According to r²SCAN, an H atom (neighbours Ga at 1.67 Å (which has 3 O), Ga at 1.88 Å (3 O); nearest O at 2.71 and 2.72 Å) at an O vacancy holding one H (charge 0; as H on metal; the missing O was bonded to 3 Ga; nearest metals Ga at 1.8 Å, Ga at 1.9 Å, Ga at 2.8 Å, Ga at 2.9 Å and Zn at 3.4 Å) in amorphous gallium-zinc oxide (5:1 Ga:Zn) (remark: a learned potential made the glass; the structure isn't a minimum in HSE06; this form is never the stable one in HSE06) has an integrated s spin density within the atom's PAW sphere of 0.022 electrons.